First-principles data

At the the filling of voids (a learned potential's choice of filling) level, Si₃₅C₃₇ (P-4m2) (element: Cu) shows an incorporated Cu content x (atoms/f.u.) of 8.